We ran r2SCAN+D3(BJ) on face-centered cubic argon and found that its electron effective mass is 0.57 mₑ. In the lab, it shows an electron mass of 0.45 m_e (solid, from Wannier series of CH3I impurity, impurity exciton spectra).

We ran r²SCAN on tetragonal Pu2Pt2Sn in P4/mbm, #127 and found that its cell volume per atom is 23 Å3/atom.

We ran PET-OMat-S (machine-learned potential) on tetragonal Mg2ZnAl in P4mm, #99 and found that its G_VRH is 13.13 GPa, its isotropic Young's modulus in the Voigt–Reuss–Hill (VRH) scheme is 35.91 GPa, its energy relative to the P63/mmc phase is -29.21 meV per atom, its VRH Poisson's ratio is 0.367, its longitudinal wave velocity of the polycrystalline aggregate is 4.514 km s⁻¹ and its polycrystalline transverse sound velocity is 2.068 km s⁻¹.

We ran GGA-PBEsol on TiCo3Al2 in P4/mmm (remark: without LO-TO splitting) and found that its highest Γ-point phonon frequency is 398 cm^-1.

When monoclinic In2Ga3AlAs6 in P2, #3 is calculated with MS0, the calculated energy gap is 0.7 eV.

When rhombohedral MgTi2TaO6 in R3, #146 ((0001) in-plane biaxial strain of +1.6%, no out-of-plane cell relaxation) is calculated with r²SCAN, the average nearest-neighbour interatomic distance is 2.031 Å, the smallest first-neighbour distance of oxygen is 1.993 Å and the first-shell O bond distance (max.) is 2.176 Å.

When trigonal CsZnCoH6 in P312, #149 is calculated with DFT-LDA, the harmonic average of the effective mass of holes over crystal directions is 1.727 mₑ, the G_VRH is 17.04 GPa, the isotropic Young's modulus in the Voigt–Reuss–Hill (VRH) scheme is 45.34 GPa, the C11 is 88.28 GPa and the C12 is 38.27 GPa.

When triclinic Ag3AuHg2O8 in P-1, #2 ([100] axis strained by +2%, remaining dimensions unchanged) is calculated with HSE, the average nearest-neighbour interatomic distance is 2.052 Å, the smallest first-neighbour distance of mercury is 2.451 Å and the first-shell Hg bond distance (max.) is 2.633 Å.

When monoclinic C2H5F6N2As in P21/c, #14 is calculated with r2SCAN+D4, the calculated direct band gap is 6.530 eV.

When orthorhombic Cs3RbPd2H4 in Amm2, #38 is calculated with GGA-PBEsol, the G_VRH is 5.01 GPa, the isotropic Young's modulus in the Voigt–Reuss–Hill (VRH) scheme is 13.50 GPa, the VRH Poisson's ratio is 0.348, the longitudinal wave velocity of the polycrystalline aggregate is 2.145 km s⁻¹ and the polycrystalline transverse sound velocity is 1.036 km s⁻¹.

When NbS2 in P-6m2 (on the lattice of NbSe2) is calculated with rev-vdW-DF2, the mean density of states in a window of roughly ±0.4 eV centred on E_F is 0.759 states/eV per atom.

We ran HSEsol on rhombohedral Cu2Te3 in R-3m, #166 and found that its mean density of states in a window of roughly ±0.2 eV centred on E_F is 0.474 states/eV per atom.

We ran HISS on Fe5CoPd2Ni2 in P4/mmm (+2% biaxial strain in the (001) plane, other dimensions held) and found that its mean density of states in a window of roughly ±0.2 eV centred on E_F is 0.283 states/eV per atom, its spin polarization near the Fermi level is -32.16 % and its highest spin magnetic moment among all atomic sites is 3.534 μ_B.

We ran MACE-MPA-0 (machine-learned potential) on Mn3Co13 in Cmm2 and found that its E_form is 0.0 eV/atom.

When monoclinic BaSbAs in P21/m, #11 (uniaxial strain ∥ [001]: -0.5%) is calculated with r²SCAN, the first-shell Sb bond distance (max.) is 2.900 Å and the avg. transverse strain ε_T is 0.131 %.

When hexagonal boron nitride ([1-100] axis strained by -3.6%, remaining dimensions unchanged) is calculated with HSE06@PBE, the calculated energy gap is 5.0 eV. Experiment gives unstrained BN (hexagonal, P63/mmc) a band gap of 6.4 eV (approximate).